Computed values

Within r2SCAN+rVV10, a free-standing (010) film of 6 cation layers cut from polar orthorhombic (Pca21) HfO2 (polar axis c, with 2 H2O taken up on each face per 26 Å² cell) (remark: not checked against measurements) is found to have a surface stress f along the 5.04 Å cell axis (f > 0 for tension) of -1.36 N/m, a tension-positive surface stress at right angles to the cell's 5.04 Å side of -1.70 N/m and a surface shear stress magnitude along the 5.04 Å cell vector of 0.00 N/m.
Within r2SCAN+rVV10, a free-standing (001) slab of polar orthorhombic (Pca21) Hf0.5Zr0.5O2 with 12 cation layers (c-axis polarization, alternating hafnium and zirconium planes, uptake of 1 OH⁻ per 26 Å² on the positive face and as many H⁺ on the negative face) (remark: not checked against measurements) is found to have a surface stress f along the 5.04 Å cell axis (f > 0 for tension) of 2.36 N/m, a tension-positive surface stress at right angles to the cell's 5.04 Å side of -0.33 N/m and a surface shear stress magnitude along the 5.04 Å cell vector of 2.49 N/m.